DFT results

ordered Cs0.5Na0.5F [R-3m, No. 166], +0.5% biaxial strain in the (0001) plane by GGA-PBE -> strain normal to the (0001) plane -0.336 %
Al1 Bi3 O6 [R3, No. 146], -1.5% biaxial strain in the (0001) plane by GGA-PBE -> strain normal to the (0001) plane 1.958 %
Ba3 Nb2 O9 Pb1 [P63/mmc, No. 194], +1% biaxial strain in the (0001) plane by GGA-PBEsol -> strain normal to the (0001) plane -0.785 %
Mo1 Re1 S3 Se1 [P3m1, No. 156], -1.5% biaxial strain in the (0001) plane by PBE+D3(BJ) -> strain normal to the (0001) plane 1.253 %
Mn3 O6 Te1 [R-3, No. 148], -2% biaxial strain in the (0001) plane by GGA-PBE (remark: not the ground state) -> strain normal to the (0001) plane 2.189 %
Co5 Ir5 Ru2 [P3m1, No. 156], -2.25% biaxial strain in the (0001) plane by GGA-PBEsol -> strain normal to the (0001) plane 1.603 %
Al1 Ga1 In1 O6 Sc1 [R3, No. 146], +3% biaxial strain in the (0001) plane by GGA-PBEsol -> strain normal to the (0001) plane -2.457 %
Cu2InGaO4 [P-3m1], +1.2% biaxial strain in the (0001) plane by GGA-PBE -> strain normal to the (0001) plane -0.620 %
Al1 Cu6 Ir1 [R-3m, No. 166], -3% biaxial strain in the (0001) plane by r²SCAN -> strain normal to the (0001) plane 2.603 %
ordered InSe0.75S0.25 [P3m1, No. 156], +1.5% biaxial strain in the (0001) plane by PBE+D3(BJ) -> strain normal to the (0001) plane -1.033 %
ordered In0.5Ga0.5S [P-3m1, No. 164], +1.5% biaxial strain in the (0001) plane by PBE+D3(BJ) -> strain normal to the (0001) plane -0.886 %
Ti3Co3Ge2Si [P-6], -1% biaxial strain in the (0001) plane by GGA-PBEsol -> strain normal to the (0001) plane 1.002 %
Ga1 In1 O7 Zn4 [P63/mmc, No. 194], +1.2% biaxial strain in the (0001) plane by GGA-PBE -> strain normal to the (0001) plane -1.018 %
Al6 Ga1 N7 [R3m, No. 160], -3% biaxial strain in the (0001) plane by GGA-PBEsol -> strain normal to the (0001) plane 1.176 %
La4ZrSi2O12 [R-3], -2.4% biaxial strain in the (0001) plane by r²SCAN -> strain normal to the (0001) plane 1.910 %
ordered In0.25Ga0.75Te0.5Se0.5 [P3m1, No. 156], -2.4% biaxial strain in the (0001) plane by PBE+D3(BJ) -> strain normal to the (0001) plane 1.308 %
Ni3 Pb2 S2 [R-3m, No. 166], +2% biaxial strain in the (0001) plane by r²SCAN -> strain normal to the (0001) plane -1.674 %
PtAuIn4 [R-3m], +0.75% biaxial strain in the (0001) plane by GGA-PBEsol -> strain normal to the (0001) plane -0.850 %
LiC6 [P6/mmm], +1.5% biaxial strain in the (0001) plane by GGA-PBEsol -> strain normal to the (0001) plane -0.137 %
ordered Cd0.75Zn0.25S [P3m1, No. 156], -1.2% biaxial strain in the (0001) plane by DFT-LDA -> strain normal to the (0001) plane 1.010 %
HfZrC2 [R-3m], -1% biaxial strain in the (0001) plane by GGA-PBEsol -> strain normal to the (0001) plane 0.582 %
CsK2 [P63/mmc], -1% biaxial strain in the (0001) plane by DFT-LDA -> strain normal to the (0001) plane 0.698 %
Co2 Fe3 Mn1 [P-3m1, No. 164], +0.5% biaxial strain in the (0001) plane by GGA-PBEsol -> strain normal to the (0001) plane -0.316 %
La2 O3 [P6/mmm, No. 191], -2% biaxial strain in the (0001) plane by GGA-PBEsol -> strain normal to the (0001) plane 0.845 %
ordered Sn0.5Si0.5C [P3m1, No. 156], -2.25% biaxial strain in the (0001) plane by GGA-PBEsol -> strain normal to the (0001) plane 0.665 %
Al2 Bi1 La1 O6 [R32, No. 155], -1.5% biaxial strain in the (0001) plane by GGA-PBE -> strain normal to the (0001) plane 0.748 %
Cr4GaAlC2 [P-6m2], -1% biaxial strain in the (0001) plane by GGA-PBE -> strain normal to the (0001) plane 0.665 %
ordered CdS0.125Se0.5Te0.375 [P3m1, No. 156], -0.5% biaxial strain in the (0001) plane by GGA-PBE -> strain normal to the (0001) plane 0.418 %
Al4 Co1 Ni2 Ru1 [R-3m, No. 166], +0.8% biaxial strain in the (0001) plane by GGA-PBE -> strain normal to the (0001) plane -0.418 %
ordered In0.25Ga0.5Al0.25Se [P3m1, No. 156], -2% biaxial strain in the (0001) plane by PBE+D3(BJ) -> strain normal to the (0001) plane 1.133 %
SiC3 [R3m], +1.5% biaxial strain in the (0001) plane by GGA-PBEsol -> strain normal to the (0001) plane -0.307 %
Cd1 Sb2 Sn1 [R3m, No. 160], -4.5% biaxial strain in the (0001) plane by GGA-PBEsol -> strain normal to the (0001) plane 4.167 %